With AMSET without the carriers' screening of phonons (r2SCAN's bands fitted to HSE06's, with spin-orbit coupling), we obtain for SnGeTe2 (space group Cm) (temperature: 900, bands: hse06, carriers: holes, doping: 19) a relative contribution of polar optical phonons to hole scattering in the pure crystal at 900 K of 56 %, a 1/τ_POP (holes, pure crystal, 900 K) of 65.3 per ps and a p-type Seebeck coefficient S (10¹⁹ cm⁻³, 900 K, AMSET) of 382 uV/K.

With AMSET without the carriers' screening of phonons (r2SCAN's bands fitted to HSE06's, with spin-orbit coupling), we obtain for NbP2S8 (space group #118) a relative contribution of polar optical phonons to hole scattering in the pure crystal at 900 K of 92 %, a ratio of the maximum p-type power factor along the best axis to the worst-axis power factor at the same carrier concentration (AMSET, 900 K) of 7.3, a doping-optimised p-type AMSET power factor along the most favourable axis at 900 K of 0.9 μW/(cm K²), an AMSET-predicted p-type electrical conductivity at a carrier density of 10¹⁹ cm⁻³ and T = 900 K of 0.00 S/cm and a hole mobility at p = 10¹⁹ cm⁻³ and 900 K (AMSET) of 0.0 cm² V⁻¹ s⁻¹.

With AMSET without the carriers' screening of phonons (r2SCAN's bands fitted to HSE06's, with spin-orbit coupling), we obtain for Y3AgCuAuTe6 (space group #156) a relative contribution of polar optical phonons to hole scattering in the pure crystal at 900 K of 96 %, a ratio of the maximum p-type power factor along the best axis to the worst-axis power factor at the same carrier concentration (AMSET, 900 K) of 12.8, a doping-optimised p-type AMSET power factor along the most favourable axis at 900 K of 11.8 μW/(cm K²), an AMSET-predicted p-type electrical conductivity at a carrier density of 10¹⁹ cm⁻³ and T = 900 K of 27 S/cm and a hole mobility at p = 10¹⁹ cm⁻³ and 900 K (AMSET) of 17 cm² V⁻¹ s⁻¹.

Calculations on Tl2CaS2 (space group #166) (temperature: 900, bands: hse06, carriers: holes, doping: 19) with AMSET without the carriers' screening of phonons (r2SCAN's bands fitted to HSE06's, with spin-orbit coupling) yield a relative contribution of polar optical phonons to hole scattering in the pure crystal at 900 K of 93 %, a 1/τ_POP (holes, pure crystal, 900 K) of 369.1 per ps and a p-type Seebeck coefficient S (10¹⁹ cm⁻³, 900 K, AMSET) of 333 uV/K.

With AMSET without the carriers' screening of phonons (r2SCAN's bands fitted to HSE06's, with spin-orbit coupling), we obtain for Ag2BeGeO4 (space group #82) a relative contribution of polar optical phonons to hole scattering in the pure crystal at 900 K of 91 %, a ratio of the maximum p-type power factor along the best axis to the worst-axis power factor at the same carrier concentration (AMSET, 900 K) of 5.4, a doping-optimised p-type AMSET power factor along the most favourable axis at 900 K of 2.6 μW/(cm K²), an AMSET-predicted p-type electrical conductivity at a carrier density of 10¹⁹ cm⁻³ and T = 900 K of 0.00 S/cm and a hole mobility at p = 10¹⁹ cm⁻³ and 900 K (AMSET) of 0.0 cm² V⁻¹ s⁻¹.

With AMSET without the carriers' screening of phonons (r2SCAN's bands fitted to HSE06's, with spin-orbit coupling), we obtain for La3BiO7 (space group #63) a relative contribution of polar optical phonons to hole scattering in the pure crystal at 900 K of 99 %, a ratio of the maximum p-type power factor along the best axis to the worst-axis power factor at the same carrier concentration (AMSET, 900 K) of 2.5, a doping-optimised p-type AMSET power factor along the most favourable axis at 900 K of 1.6 μW/(cm K²), an AMSET-predicted p-type electrical conductivity at a carrier density of 10¹⁹ cm⁻³ and T = 900 K of 0.00 S/cm and a hole mobility at p = 10¹⁹ cm⁻³ and 900 K (AMSET) of 0.0 cm² V⁻¹ s⁻¹.

With AMSET without the carriers' screening of phonons (r2SCAN's bands fitted to HSE06's, with spin-orbit coupling), we obtain for AgIn(SeO4)2 (space group C2/m) a relative contribution of polar optical phonons to hole scattering in the pure crystal at 900 K of 63 %, a ratio of the maximum p-type power factor along the best axis to the worst-axis power factor at the same carrier concentration (AMSET, 900 K) of 5.1, a doping-optimised p-type AMSET power factor along the most favourable axis at 900 K of 0.3 μW/(cm K²), an AMSET-predicted p-type electrical conductivity at a carrier density of 10¹⁹ cm⁻³ and T = 900 K of 0.00 S/cm and a hole mobility at p = 10¹⁹ cm⁻³ and 900 K (AMSET) of 0.0 cm² V⁻¹ s⁻¹.

Calculations on ordered Hg0.5Zn0.5Te (space group #115) with AMSET without the carriers' screening of phonons (r2SCAN's bands fitted to HSE06's, with spin-orbit coupling) yield a relative contribution of polar optical phonons to hole scattering in the pure crystal at 900 K of 92 %, a ratio of the maximum p-type power factor along the best axis to the worst-axis power factor at the same carrier concentration (AMSET, 900 K) of 1.1, a doping-optimised p-type AMSET power factor along the most favourable axis at 900 K of 14.7 μW/(cm K²), an AMSET-predicted p-type electrical conductivity at a carrier density of 10¹⁹ cm⁻³ and T = 900 K of 25 S/cm and a hole mobility at p = 10¹⁹ cm⁻³ and 900 K (AMSET) of 15 cm² V⁻¹ s⁻¹.

With AMSET without the carriers' screening of phonons (r2SCAN's bands fitted to HSE06's, with spin-orbit coupling), we obtain for antiperovskite Ca3BiN (space group #221) a relative contribution of polar optical phonons to hole scattering in the pure crystal at 900 K of 98 %, a ratio of the maximum p-type power factor along the best axis to the worst-axis power factor at the same carrier concentration (AMSET, 900 K) of 1.0, a doping-optimised p-type AMSET power factor along the most favourable axis at 900 K of 7.6 μW/(cm K²), an AMSET-predicted p-type electrical conductivity at a carrier density of 10¹⁹ cm⁻³ and T = 900 K of 79 S/cm and a hole mobility at p = 10¹⁹ cm⁻³ and 900 K (AMSET) of 49 cm² V⁻¹ s⁻¹.